DFT results

DFT-PBEsol predicts that La2ScZrP4 (P2/m) has a bulk modulus K of 99 GPa.